Formula; Symmetry; Case; Method; Remark; Result
In2AlGaP2As2; Fmm2; Fe substituting for Al, 1 in 4; AM05; doubtful: the moment doesn't fit the electron count, so bands are partly filled on this k-mesh; calculated energy gap between occupied and unoccupied states 0.000 eV
rutile GeO2; P42/mnm; N substituting for O, 1 in 16; HSE06@PBE; -; "calculated energy gap between occupied and unoccupied states 2.749 eV; total spin magnetic moment of the cell 1 μB; largest local spin magnetic moment μ_spin 0.301 μB"
SnSi3; R3m; Ga substituting for Si (next to 3 Si and 1 Sn), under +3% of biaxial strain in the (0001) plane ({111} on the underlying cubic axes), 1 in 21; DFT-PBEsol; -; calculated energy gap between occupied and unoccupied states 0.000 eV
TlGaPAs; Pmm2, #25; -; DFT (LDA); -; calculated energy gap between occupied and unoccupied states 0.000 eV
ordered MoS1.25Te0.75; P3m1, #156; -; HSEsol; -; calculated energy gap between occupied and unoccupied states 0.104 eV
ordered InAs0.5Sb0.5; R3m, #160; neutral As-on-Sb antisite defect (site 2 of 2), 32-atom simulation cell; DFT-PBEsol; -; calculated energy gap between occupied and unoccupied states 0.000 eV
ordered MoSe0.5Te1.5; P3m1, #156; -; DFT-PBE; -; calculated energy gap between occupied and unoccupied states 0.086 eV
ordered W0.25Mo0.75S2; Pmm2, #25; neutral W self-interstitial, 24-atom simulation cell; GFN1-xTB (tight binding); -; calculated energy gap between occupied and unoccupied states 0.000 eV
InSbSTe2; R3m, #160; -; PBE+D3(BJ); -; calculated energy gap between occupied and unoccupied states 0.101 eV
NaCl-type cadmium(II) sulfide; -; -; DFT-PBEsol; -; calculated energy gap between occupied and unoccupied states 0.101 eV
SnTe; R-3m; neutral Te-on-Sn antisite, under +0.75% of biaxial strain in the (0001) plane, 32-atom cell; DFT (LDA); -; calculated energy gap between occupied and unoccupied states 0.000 eV
ordered Ge0.75Si0.25; P3m1, #156; C dopant on a Si site (site 1 of 2), substituted fraction x = 1/8; DFT-PBEsol; -; calculated energy gap between occupied and unoccupied states 0.000 eV